DFT (PBE) gives α-Sn in Fd-3m, no. 227 a D(E) averaged from about 0.4 eV below to about 0.4 eV above E$_F$ of 0.104 states/eV per atom.

DFT (PBEsol) predicts that a (11-20) slab of rhombohedral BeZn$_3$S$_3$Se in R3m, no. 160 (film thickness 3.8 Å) has an E$_{vac}$ − E$_{VBM}$ of 6.21 eV.

SevenNet-0 (machine-learned potential) gives a (001) slab of fcc Ag (film thickness 8.1 Å) a surface energy γ of 0.85 J/m2. Experiment gives Ag (Fm-3m) a mean surface energy of 1.14 J/m² (crystal-vapour).

DFT (r2SCAN) gives a neutral vacancy on the copper sublattice in tetragonal CuO in P4$_2$/mmc, no. 131 (supercell of 32 atoms, under oxygen-rich conditions) a defect formation enthalpy ΔH$_f$ of 0.00 eV.

EAM (force field) predicts that a (11-20) slab of rhombohedral AgAl in R-3m, no. 166 (film thickness 10.2 Å) has a surface energy γ of 1.13 J/m2.

PET-OMat-S (machine-learned potential) predicts that monoclinic Ir$_4$Pt$_2$NiPdSi$_8$ in Cm, no. 8 has an incompressibility of 188 GPa.

rev-vdW-DF2 gives α-SnS a ΔH$_f$ of -0.60 eV/atom. Experimentally, SnS (Pnma) has a formation enthalpy of -100 kJ/mol, or -0.5182 eV/atom (298 K).

DFT (PBEsol) gives a (100) slab of C49 TiSi$_2$ in Cmcm, no. 63 (film thickness 3.5 Å) a surface energy γ of 2.36 J/m2.

DFT (PBEsol) predicts that a (100)-oriented slab of SiO$_2$ (thickness ~8 Å, Se replacing the outermost O atoms) has an E$_{vac}$ − E$_F$ of 3.48 eV.

PBE+D3(BJ) predicts that a two-dimensional crystal of trigonal Hf$_3$ZrS$_4$Se$_4$ in P3m1, no. 156 (2 ML) has an E$_{vac}$ − E$_{VBM}$ of 5.73 eV.

DFT (LDA) predicts that rhombohedral YAlO$_3$ in R-3c, no. 167 has a calculated electronic band gap of 5.03 eV.

DFT (PBE) gives the (100) surface of Ru2GeSi in P21 (14.3 Å film) an E$_{vac}$ − E$_F$ of 4.46 eV.